With r2SCAN+rVV10, we obtain for a single W adatom on W(110) with Ge in a quarter of its top layer (remark: the added element's arrangement is assumed) a shortest adatom–W bond length at the saddle point of the hop with the lowest activation energy of 2.33 angstrom, an adatom z coordinate at the saddle point of the easiest hop, with the clean surface's topmost atom at z = 0 of 1.39 angstrom, a q<sub>Bader</sub> at the saddle point of the easiest hop of -0.03 e and a Hirshfeld spin moment (absolute value) of the diffusing adatom at the top of the lowest hopping barrier of 0.00 Bohr magnetons.